According to HSE06 hybrid DFT, the Ga-Zn pair (Ga_As–Zn_Ga) in zinc-blende gallium arsenide (charge 0, spin 1/2, about Cs symmetry, nucleus: As with 4 Ga at 2.45 to 2.46 Å, 8.03 Å from the atom with the most spin, mean of 2 alike) (remark: probably depends on the cell's size; rough, as it's sensitive to the k-mesh) has a ⁷⁵As nuclear quadrupole coupling constant of -7.54 MHz and an asymmetry parameter η of 0.37.
According to DD-PBE0 on HSE06 geometries, the As-Ga pair (As_Si–Ga_Si) in α-quartz silica (P3221) (charge -1, spin 1/2, about C1 symmetry, nucleus: As with 4 O at 1.69 to 1.88 Å, part of the defect and with the most spin) (remark: this charge is never the stable one) has a ⁷⁵As nuclear quadrupole coupling constant of -142 MHz and a net spin within the atom's Voronoi cell of 0.390 electrons.